Simulation summary

RuHgAg2F8 (P2/m); r²SCAN; electron density of states mass 27 m_e; effective density of conduction states at 300 K 3.5e+21 per cm³; distance to the next conduction band of its spin 0.05 eV; hole mass 20 m_e; hole density of states mass 13 m_e; effective density of valence states at 300 K 1.2e+21 per cm³
BaNH (Cmcm); r²SCAN; electron density of states mass 0.44 m_e; effective density of conduction states at 300 K 7.2e+18 per cm³; distance to the next conduction band 0.96 eV; hole mass 0.99 m_e; hole density of states mass 1.4 m_e; effective density of valence states at 300 K 4.2e+19 per cm³
Y4Si3S12 (R3c); r²SCAN; electron density of states mass 1.9 m_e; effective density of conduction states at 300 K 6.7e+19 per cm³; distance to the next conduction band 0.39 eV; hole mass 2.4 m_e; hole density of states mass 3.8 m_e; effective density of valence states at 300 K 1.9e+20 per cm³
TiMn3O8 (P63mc); r2SCAN+U; electron density of states mass 3.2 m_e; effective density of conduction states at 300 K 1.4e+20 per cm³; distance to the next conduction band of its spin 0.01 eV; distance to the conduction bottom of the other spin 0.36 eV; hole mass 3.0 m_e; hole density of states mass 4.1 m_e
Mn3OF8 (Cc); r2SCAN+U; electron density of states mass 3.6 m_e; effective density of conduction states at 300 K 1.7e+20 per cm³; distance to the next conduction band of its spin 0.00 eV; distance to the conduction bottom of the other spin 1.83 eV; hole mass 5.7 m_e; hole density of states mass 4.5 m_e
Nb4Ti4Ba3O21 (C2/c); r²SCAN; electron density of states mass 0.80 m_e; effective density of conduction states at 300 K 1.8e+19 per cm³; distance to the next conduction band 0.39 eV; hole mass 4.3 m_e; hole density of states mass 4.2 m_e; effective density of valence states at 300 K 2.2e+20 per cm³
RuNiLiNa3O6 (C2); r2SCAN+U; electron density of states mass 22 m_e; effective density of conduction states at 300 K 2.6e+21 per cm³; distance to the next conduction band of its spin 0.47 eV; hole mass 8.7 m_e; hole density of states mass 11 m_e; effective density of valence states at 300 K 9.3e+20 per cm³
BaRb6Cl8 (Fm-3m); r2SCAN+rVV10; electron density of states mass 0.45 m_e; effective density of conduction states at 300 K 7.6e+18 per cm³; distance to the next conduction band 0.68 eV; hole mass 14 m_e; hole density of states mass 21 m_e; effective density of valence states at 300 K 2.4e+21 per cm³
BaSb (P-62m); r2SCAN+rVV10; electron density of states mass 0.54 m_e; effective density of conduction states at 300 K 1e+19 per cm³; distance to the next conduction band 0.24 eV; hole mass 0.74 m_e; hole density of states mass 1.2 m_e; effective density of valence states at 300 K 3.2e+19 per cm³
MoNb15O40F (C2); r²SCAN; electron density of states mass 2.3 m_e; effective density of conduction states at 300 K 8.8e+19 per cm³; distance to the next conduction band 0.02 eV; hole mass 6.4 m_e; hole density of states mass 6.1 m_e; effective density of valence states at 300 K 3.7e+20 per cm³
YCuSnSe3 (P21/m); r²SCAN; electron density of states mass 1.2 m_e; effective density of conduction states at 300 K 3.4e+19 per cm³; distance to the next conduction band 0.00 eV; hole mass 1.9 m_e; hole density of states mass 4.0 m_e; effective density of valence states at 300 K 2e+20 per cm³
PtSrH3 (C2/c); r²SCAN; electron density of states mass 0.43 m_e; effective density of conduction states at 300 K 7e+18 per cm³; distance to the next conduction band 0.30 eV; hole mass 1.2 m_e; hole density of states mass 3.7 m_e; effective density of valence states at 300 K 1.8e+20 per cm³
C6H5O2N (P-1); r2SCAN+rVV10; electron density of states mass 7.2 m_e; effective density of conduction states at 300 K 4.9e+20 per cm³; distance to the next conduction band 0.06 eV; hole mass 4.2 m_e; hole density of states mass 7.7 m_e; effective density of valence states at 300 K 5.4e+20 per cm³
GaMnNd3S7 (P63); r²SCAN; electron density of states mass 3.7 m_e; effective density of conduction states at 300 K 1.8e+20 per cm³; distance to the next conduction band of its spin 0.01 eV; hole mass 2.4 m_e; hole density of states mass 4.0 m_e; effective density of valence states at 300 K 2e+20 per cm³
NiTa2Te2O10 (P-1); r2SCAN+U; electron density of states mass 3.0 m_e; effective density of conduction states at 300 K 1.3e+20 per cm³; distance to the next conduction band of its spin 0.02 eV; hole mass 8.8 m_e; hole density of states mass 7.7 m_e; effective density of valence states at 300 K 5.3e+20 per cm³
RhPdCo2O6 (R3); r2SCAN+U; electron density of states mass 8.8 m_e; effective density of conduction states at 300 K 6.5e+20 per cm³; distance to the next conduction band of its spin 0.08 eV; distance to the conduction bottom of the other spin 0.04 eV; hole mass 2.3 m_e; hole density of states mass 4.3 m_e
CrAgNa2Br6 (R3); r2SCAN+U+rVV10; electron density of states mass 2.2 m_e; effective density of conduction states at 300 K 8.1e+19 per cm³; distance to the next conduction band of its spin 0.44 eV; distance to the conduction bottom of the other spin 1.44 eV; hole mass 2.0 m_e; hole density of states mass 3.3 m_e
C2H2KN5O2 (P21/c); r2SCAN+rVV10; electron density of states mass 19 m_e; effective density of conduction states at 300 K 2.1e+21 per cm³; distance to the next conduction band 0.00 eV; hole mass 31 m_e; hole density of states mass 20 m_e; effective density of valence states at 300 K 2.2e+21 per cm³
CuGa2GeO6 (P1); r²SCAN; electron density of states mass 5.4 m_e; effective density of conduction states at 300 K 3.2e+20 per cm³; distance to the next conduction band of its spin 2.64 eV; distance to the conduction bottom of the other spin 1.03 eV; hole mass 6.4 m_e; hole density of states mass 4.7 m_e
C24H26Cl14N4Si (C2/m); r2SCAN+rVV10; electron density of states mass 10 m_e; effective density of conduction states at 300 K 8.1e+20 per cm³; distance to the next conduction band 0.25 eV; hole mass 14 m_e; hole density of states mass 11 m_e; effective density of valence states at 300 K 8.9e+20 per cm³
GaAsO3 (Pcca); r²SCAN; electron density of states mass 0.55 m_e; effective density of conduction states at 300 K 1e+19 per cm³; distance to the next conduction band 0.96 eV; hole mass 1.2 m_e; hole density of states mass 1.3 m_e; effective density of valence states at 300 K 3.8e+19 per cm³
CuLi2NaBr4 (I-42m); r2SCAN+rVV10; electron density of states mass 0.36 m_e; effective density of conduction states at 300 K 5.4e+18 per cm³; distance to the next conduction band 1.28 eV; hole mass 31 m_e; hole density of states mass 33 m_e; effective density of valence states at 300 K 4.9e+21 per cm³
ScGdGe2O7 (C2); r²SCAN; electron density of states mass 0.31 m_e; effective density of conduction states at 300 K 4.4e+18 per cm³; distance to the next conduction band of its spin 0.36 eV; distance to the conduction bottom of the other spin 0.07 eV; hole mass 3.0 m_e; hole density of states mass 3.5 m_e
UYSr2O6 (P21/c); r2SCAN+U; electron density of states mass 2.1 m_e; effective density of conduction states at 300 K 7.8e+19 per cm³; distance to the next conduction band of its spin 0.00 eV; distance to the conduction bottom of the other spin 0.17 eV; hole density of states mass 29 m_e; effective density of valence states at 300 K 4e+21 per cm³